Simulation summary

Within transition-state theory on r2SCAN+rVV10, the etch step CF3I(g) → CF3 (on 1 Si) + I (on 1 Si) (CF3I breaking its C-I bond) on bare Si(111), with adatoms and rest atoms (2×2) (1.54 nm² cell) (remark: not checked against measurements) is found to have a log10 of the rate of crossing the barrier in s⁻¹ (from the gas at 1 Torr, per free site, 250 °C) of 3.5, a log10 of the rate of crossing the barrier in s⁻¹ (from the gas at 1 Torr, per free site, 600 °C) of 3.0, a log10 of the rate constant of crossing the barrier in s⁻¹ (from the adsorbed state, 25 °C) of 7.5, a log10 of the rate constant of crossing the barrier in s⁻¹ (from the adsorbed state, 250 °C) of 9.8 and a log10 of the rate constant of crossing the barrier in s⁻¹ (from the adsorbed state, 600 °C) of 11.0.
Within transition-state theory on r2SCAN+rVV10, the reaction H2O(g) → OH* + H* (dissociative adsorption; OH goes to the In atom and H to the P atom) at two bonded surface atoms (bare In and bare P) on (111)A-oriented InP with a clean 2×2 surface (1.80 nm² surface cell) (remark: this method missed its lab check on barriers) is found to have a log10 of the rate of crossing the barrier in s⁻¹ (from the gas at 1 Torr, per free site, 400 °C) of -0.8, a log10 of the rate of crossing the barrier in s⁻¹ (from the gas at 1 Torr, per free site, 550 °C) of -0.1, a log10 of the rate of crossing the barrier in s⁻¹ (from the gas at 1 Torr, per free site, 700 °C) of 0.4, a log10 of the rate constant of crossing the barrier in s⁻¹ (from the adsorbed state, 400 °C) of 5.0, a log10 of the rate constant of crossing the barrier in s⁻¹ (from the adsorbed state, 550 °C) of 6.3 and a log10 of the rate constant of crossing the barrier in s⁻¹ (from the adsorbed state, 700 °C) of 7.2.
The etch step (*O)3Si(OH) + H2O(g) → (*O)2Si(OH)2 + *OH (H2O breaking the Si-O back bond, with a neighbouring group of the surface as the proton's relay) on α-cristobalite SiO2(101) with 4.9 NH2 per nm² (1.63 nm² cell) was studied in transition-state theory on RPBE//r2SCAN+rVV10 (remark: r2SCAN+rVV10 missed its lab check on barriers; a higher saddle may lie on the way; the surface is metastable, as it has a lower form), where its log10 of the rate of crossing the barrier in s⁻¹ (from the gas at 1 Torr, per free site, 25 °C) equals -28.1, its log10 of the rate of crossing the barrier in s⁻¹ (from the gas at 1 Torr, per free site, 250 °C) equals -15.3, its log10 of the rate of crossing the barrier in s⁻¹ (from the gas at 1 Torr, per free site, 600 °C) equals -8.3, its log10 of the rate constant of crossing the barrier in s⁻¹ (from the adsorbed state, 25 °C) equals -20.3 and its log10 of the rate constant of crossing the barrier in s⁻¹ (from the adsorbed state, 250 °C) equals -6.1.
The reaction Si2Cl6(g) + H* → SiCl3* + SiHCl3(g) (exchange with a surface group; the two bonds swap partners) at a surface Ge atom on hydrogen-passivated germanium (110) surface (1.36 nm² surface cell) was studied in transition-state theory on rev-vdW-DF2//r2SCAN+rVV10 (remark: not checked against measurements), where its log10 of the rate of crossing the barrier in s⁻¹ (from the gas at 1 Torr, per free site, 300 °C) equals -16.2, its log10 of the rate of crossing the barrier in s⁻¹ (from the gas at 1 Torr, per free site, 400 °C) equals -13.7, its log10 of the rate of crossing the barrier in s⁻¹ (from the gas at 1 Torr, per free site, 500 °C) equals -11.9, its log10 of the rate constant of crossing the barrier in s⁻¹ (from the adsorbed state, 300 °C) equals -6.7, its log10 of the rate constant of crossing the barrier in s⁻¹ (from the adsorbed state, 400 °C) equals -3.9 and its log10 of the rate constant of crossing the barrier in s⁻¹ (from the adsorbed state, 500 °C) equals -1.8.
Within transition-state theory on r2SCAN+rVV10, the reaction Zn(C2H5)2(g) → ZnC2H5* + C2H5* (dissociative adsorption) at two atoms of one trimer (bare As and bare As) on bare InAs(111)B surface in its (2×2) phase (1.92 nm² surface cell) (remark: this method missed its lab check on barriers) is found to have a log10 of the rate of crossing the barrier in s⁻¹ (from the gas at 1 Torr, per free site, 400 °C) of -0.7, a log10 of the rate of crossing the barrier in s⁻¹ (from the gas at 1 Torr, per free site, 550 °C) of -0.4, a log10 of the rate of crossing the barrier in s⁻¹ (from the gas at 1 Torr, per free site, 700 °C) of -0.2, a log10 of the rate constant of crossing the barrier in s⁻¹ (from the adsorbed state, 400 °C) of 6.9, a log10 of the rate constant of crossing the barrier in s⁻¹ (from the adsorbed state, 550 °C) of 7.9 and a log10 of the rate constant of crossing the barrier in s⁻¹ (from the adsorbed state, 700 °C) of 8.6.
Within transition-state theory on HSE06-D3(BJ)//r2SCAN+rVV10, the reaction AsH3(g) + CH3* → AsH2* + CH4(g) (exchange with a surface group; the molecule's H atom bonds to the surface group's C atom, and the rest of the molecule stays on the surface) at a surface Al atom on AlAs (110) surface, otherwise clean (co-adsorbed H on an adjacent As, slab supercell with 1.36 nm² surface area per side) (remark: not checked against measurements) is found to have a log10 of the rate of crossing the barrier in s⁻¹ (from the gas at 1 Torr, per free site, 400 °C) of 2.5, a log10 of the rate of crossing the barrier in s⁻¹ (from the gas at 1 Torr, per free site, 550 °C) of 2.3, a log10 of the rate of crossing the barrier in s⁻¹ (from the gas at 1 Torr, per free site, 700 °C) of 2.3, a log10 of the rate constant of crossing the barrier in s⁻¹ (from the adsorbed state, 400 °C) of 5.0, a log10 of the rate constant of crossing the barrier in s⁻¹ (from the adsorbed state, 550 °C) of 6.2 and a log10 of the rate constant of crossing the barrier in s⁻¹ (from the adsorbed state, 700 °C) of 7.0.
The reaction OH* + aniline → NHPh* + H2O (surface group's replacement) on amorphous InGaZnO₄ with 6.9 × 10¹⁴ OH groups/cm² (1.16 nm² supercell) was studied in transition-state theory on RPBE//r2SCAN+rVV10 (remark: not checked against measurements; a higher saddle may lie on the way; one patch of a glass that a learned potential made; the barrier may be largely the molecule's release from another site; the products lie above the transition state; this method's largest rise lies between other states), where its log10 of the rate of crossing the barrier in s⁻¹ (from the gas at 1 Torr, per free site, 200 °C) equals -4.7, its log10 of the rate of crossing the barrier in s⁻¹ (from the gas at 1 Torr, per free site, 300 °C) equals -3.9 and its log10 of the rate of crossing the barrier in s⁻¹ (from the gas at 1 Torr, per free site, 400 °C) equals -3.3.
The reaction OH* + N2H4 → NHNH2* + H2O (surface group's replacement) on hydroxylated anatase TiO₂(001) surface with a terminal OH density of 4.7 nm⁻² (1.28 nm² surface cell) was studied in transition-state theory on HSE06-D3(BJ)//r2SCAN+rVV10 (remark: not checked against measurements; a barrierless path may exist; the products lie above the transition state), where its log10 of the rate of crossing the barrier in s⁻¹ (from the gas at 1 Torr, per free site, 100 °C) equals 1.6, its log10 of the rate of crossing the barrier in s⁻¹ (from the gas at 1 Torr, per free site, 200 °C) equals 1.3, its log10 of the rate of crossing the barrier in s⁻¹ (from the gas at 1 Torr, per free site, 300 °C) equals 1.1, its log10 of the rate of crossing the barrier in s⁻¹ (from the gas at 1 Torr, per free site, 400 °C) equals 1.0, its log10 of the rate constant of crossing the barrier in s⁻¹ (from the adsorbed state, 100 °C) equals 4.7 and its log10 of the rate constant of crossing the barrier in s⁻¹ (from the adsorbed state, 200 °C) equals 6.4.
The reaction CH3(g) + H* → CH4(g) (abstraction by a radical) at a surface C atom on H-covered (110) surface of diamond (1.07 nm² surface cell) was studied in transition-state theory on HSE06-D3(BJ)//r2SCAN+rVV10 (remark: r2SCAN+rVV10 missed its lab check on barriers), where its log10 of the rate of crossing the barrier in s⁻¹ (from the gas at 1 Torr, per free site, 700 °C) equals 2.5, its log10 of the rate of crossing the barrier in s⁻¹ (from the gas at 1 Torr, per free site, 900 °C) equals 2.8 and its log10 of the rate of crossing the barrier in s⁻¹ (from the gas at 1 Torr, per free site, 1100 °C) equals 3.1.
Within transition-state theory on HSE06-D3(BJ)//r2SCAN+rVV10 with a ωB97M-V cluster correction, the etch step (*N)2(*NH)Si(OCH3) + H2O(g) → (*N)2(*NH)Si(OH) + CH3OH(g) (H2O replacing OCH3) on (0001)-oriented β-Si₃N₄ covered by NH₂ and NH species at respective areal densities of 6.0 and 6.0 per nm² (1.50 nm² surface cell) (remark: r2SCAN+rVV10 missed its lab check on barriers; a lower path may exist) is found to have a log10 of the rate of crossing the barrier in s⁻¹ (from the gas at 1 Torr, per free site, 25 °C) of -34.3, a log10 of the rate of crossing the barrier in s⁻¹ (from the gas at 1 Torr, per free site, 250 °C) of -18.9, a log10 of the rate of crossing the barrier in s⁻¹ (from the gas at 1 Torr, per free site, 600 °C) of -10.6, a log10 of the rate constant of crossing the barrier in s⁻¹ (from the adsorbed state, 25 °C) of -30.9, a log10 of the rate constant of crossing the barrier in s⁻¹ (from the adsorbed state, 250 °C) of -12.5 and a log10 of the rate constant of crossing the barrier in s⁻¹ (from the adsorbed state, 600 °C) of -2.8.
Within transition-state theory on RPBE//r2SCAN+rVV10, the etch step (*Si)2CH2 + H(g) → (*Si)CH3 + *Si• (H• breaking the C-Si back bond, from the C side; once the site has reacted with 1 H2) on 4H-SiC(000-1):H (1 H per top C) (0.98 nm² surface cell) (remark: r2SCAN+rVV10 missed its lab check on barriers; a lower path may exist; for an etchant aimed at that atom, though a free one may go elsewhere; on the hexagonally stacked one of this polytype's two terraces; semilocal DFT tends to lower or remove radicals' barriers) is found to have a log10 of the rate of crossing the barrier in s⁻¹ (from the gas at 1 Torr, per free site, 25 °C) of -1.3, a log10 of the rate of crossing the barrier in s⁻¹ (from the gas at 1 Torr, per free site, 250 °C) of 1.4 and a log10 of the rate of crossing the barrier in s⁻¹ (from the gas at 1 Torr, per free site, 600 °C) of 2.9.
Within transition-state theory on RPBE//r2SCAN+rVV10, the etch step HF(g) → F (on 1 Ga) + H (on 1 As) (HF splitting its H-F bond, starting over Ga and As) on bare In0.5Ga0.5As(110) (1.46 nm² cell) (remark: not checked against measurements; the alloy is an ordered stand-in) is found to have a log10 of the rate of crossing the barrier in s⁻¹ (from the gas at 1 Torr, per free site, 250 °C) of 2.5, a log10 of the rate of crossing the barrier in s⁻¹ (from the gas at 1 Torr, per free site, 600 °C) of 2.7, a log10 of the rate constant of crossing the barrier in s⁻¹ (from the adsorbed state, 25 °C) of 8.9 and a log10 of the rate constant of crossing the barrier in s⁻¹ (from the adsorbed state, 250 °C) of 10.4.
Within transition-state theory on HSE06-D3(BJ)//r2SCAN+rVV10, the reaction GaCH3(g) + H* → GaH(CH3)* (insertion in a surface bond) at a surface Sn atom next to Ge on Ge(001)-(2×1):H (2.56 nm² surface cell) (remark: not checked against measurements) is found to have a log10 of the rate of crossing the barrier in s⁻¹ (from the gas at 1 Torr, per free site, 300 °C) of 2.7, a log10 of the rate of crossing the barrier in s⁻¹ (from the gas at 1 Torr, per free site, 400 °C) of 2.6, a log10 of the rate of crossing the barrier in s⁻¹ (from the gas at 1 Torr, per free site, 500 °C) of 2.6, a log10 of the rate constant of crossing the barrier in s⁻¹ (from the adsorbed state, 300 °C) of 8.4, a log10 of the rate constant of crossing the barrier in s⁻¹ (from the adsorbed state, 400 °C) of 8.9 and a log10 of the rate constant of crossing the barrier in s⁻¹ (from the adsorbed state, 500 °C) of 9.3.
Within transition-state theory on RPBE//r2SCAN+rVV10, the reaction GeH4(g) → GeH3* + H* (dissociative adsorption) at the two atoms of one dimer (bare As and bare As) on adsorbate-free c(4×4)β GaAs(001) (the block's central dimer, A_cell = 1.28 nm²) (remark: r2SCAN+rVV10 missed its lab check on barriers) is found to have a log10 of the rate of crossing the barrier in s⁻¹ (from the gas at 1 Torr, per free site, 400 °C) of -10.4, a log10 of the rate of crossing the barrier in s⁻¹ (from the gas at 1 Torr, per free site, 550 °C) of -7.9 and a log10 of the rate of crossing the barrier in s⁻¹ (from the gas at 1 Torr, per free site, 700 °C) of -6.1.
Within transition-state theory on rev-vdW-DF2//r2SCAN+rVV10, the reaction O-InMe(dmp)* + H2O → O-In(OH)(dmp)* + CH4 (co-reactant's ligand exchange; following O-H* + InMe2(dmp) → O-InMe(dmp)* + CH4; the grafted In is bonded to two OH of the surface; dmp = 3-dimethylaminopropyl) on hydroxylated beta-Ga₂O₃ (010) surface with 5.8 terminal and 5.8 bridging OH groups per square nanometre (1.37 nm² surface cell) (remark: r2SCAN+rVV10 missed its lab check on barriers; a higher saddle may lie on the way; the barrier may be largely the molecule's release from another site) is found to have a log10 of the rate of crossing the barrier in s⁻¹ (from the gas at 1 Torr, per free site, 100 °C) of -7.0, a log10 of the rate of crossing the barrier in s⁻¹ (from the gas at 1 Torr, per free site, 200 °C) of -5.3, a log10 of the rate of crossing the barrier in s⁻¹ (from the gas at 1 Torr, per free site, 300 °C) of -4.2, a log10 of the rate of crossing the barrier in s⁻¹ (from the gas at 1 Torr, per free site, 400 °C) of -3.4, a log10 of the rate constant of crossing the barrier in s⁻¹ (from the adsorbed state, 100 °C) of -4.2 and a log10 of the rate constant of crossing the barrier in s⁻¹ (from the adsorbed state, 200 °C) of -0.8.
The etch step (*Ge)2(*GeH)SiH + HCl(g) → (*Ge)(*GeH)SiHCl + *GeH (HCl breaking the Si-Ge back bond) on H/Si₀.₅Ge₀.₅(100)-(2×1) at a coverage of one H on each dimer atom (site: Si, initial bonds: H 1.49 Å, Ge 2.38 Å, Ge 2.39 Å, Ge 2.45 Å, bond broken: 2.38 Å, cell area: 1.22 nm²) was studied in transition-state theory on HSE06-D3(BJ)//r2SCAN+rVV10 with a ωB97M-V cluster correction (remark: r2SCAN+rVV10 missed its lab check on barriers; a lower path may exist; one random arrangement of the alloy), where its log10 of the rate of crossing the barrier in s⁻¹ (from the gas at 1 Torr, per free site, 25 °C) equals -19.5, its log10 of the rate of crossing the barrier in s⁻¹ (from the gas at 1 Torr, per free site, 250 °C) equals -9.7, its log10 of the rate of crossing the barrier in s⁻¹ (from the gas at 1 Torr, per free site, 600 °C) equals -4.4, its log10 of the rate constant of crossing the barrier in s⁻¹ (from the adsorbed state, 25 °C) equals -13.5 and its log10 of the rate constant of crossing the barrier in s⁻¹ (from the adsorbed state, 250 °C) equals -2.5.
Within transition-state theory on rev-vdW-DF2//r2SCAN+rVV10, the etch step *NH + HF(g) → F (on 1 Ga) + *NH-H (HF splitting its H-F bond) on (10-10) surface of GaN with one OH bonded to each outermost gallium atom and one H to each outermost nitrogen atom (0.99 nm² surface cell) (remark: not checked against measurements) is found to have a log10 of the rate of crossing the barrier in s⁻¹ (from the gas at 1 Torr, per free site, 250 °C) of -7.2, a log10 of the rate of crossing the barrier in s⁻¹ (from the gas at 1 Torr, per free site, 600 °C) of -3.3, a log10 of the rate constant of crossing the barrier in s⁻¹ (from the adsorbed state, 25 °C) of -16.8, a log10 of the rate constant of crossing the barrier in s⁻¹ (from the adsorbed state, 250 °C) of -4.2 and a log10 of the rate constant of crossing the barrier in s⁻¹ (from the adsorbed state, 600 °C) of 2.6.